Simulation summary

polar orthorhombic ZrO2 (space group Pca2₁), (001) film, biaxial in-plane strain of -3% | r2SCAN (remark: not checked against measurements) | calculated energy gap: 4.31 eV
Mo(C6H6)2 adsorbed on amorphous Si3N4 with 4.3 NH2 and 4.3 NH per nm², coverage 0.86 per nm², intact | HSE06-D3//r2SCAN+rVV10 (remark: not checked against measurements; one small patch, and a learned potential made the glass; the surface is metastable, as it has a lower form) | electronic adsorption energy ΔE_ads, exothermic negative: -0.93 eV
a-InGaZnO (In:Ga:Zn = 10:1:1), O atom (bonded to 2 In, 1 Ga and 1 Zn at 1.90 to 2.27 Å), pristine, quenched model 3 | r2SCAN (remark: such values missed their lab check; a learned potential made the glass) | C_Q(¹⁷O): -3.05 MHz | η (EFG): 0.43
low-density a-InGaZnO4 model with ρ = 5.53 g·cm⁻³, O atom (bonded to 2 In and 1 Ga at 1.88 to 2.09 Å), pristine, quenched model 6 | r2SCAN (remark: such values missed their lab check; a learned potential made the glass) | C_Q(¹⁷O): 5.11 MHz | η (EFG): 0.52
W replacing Ga near the interface of an amorphous HfO2 layer on amorphous InGa3Zn2O8, 4.0 Å deep in a-InGa3Zn2O8, measured from interface 1 | TASK (remark: one site in one model; the glass itself may hold the carrier; includes a wider rearrangement of the stack; the same calculation in HSE06 missed its lab check) | trap energy ET − EV for the +3/+2 transition, with respect to the a-InGa3Zn2O8 valence band: 2.41 eV
an extra Al atom in amorphous SiOCN with 11% H, charge 0, mean over cells' lowest sites | r2SCAN+rVV10 on r2SCAN geometries (remark: not checked against measurements; the glass is a bond-switching model) | formation energy with μ_Al = E(bulk Al): 0.76 eV | formation energy with μ_Al set to the energy of an isolated Al atom: -2.98 eV
(101)-oriented α-cristobalite SiO2 with surface Si–H species at an areal density of 4.9 nm⁻², tricarbonyl(trimethylenemethane)ruthenium adsorbed, 1.63 nm² surface unit cell | optB88-vdW//r2SCAN+rVV10 (remark: not checked against measurements) | adsorption energy for molecular (undissociated) adsorption, negative if favourable: -0.55 eV
K adatom on free-standing monolayer GaS | rev-vdW-DF2 (remark: a carrier spreads over the cell; not checked against measurements) | zero-charge defect formation energy, bcc potassium metal reservoir: -0.52 eV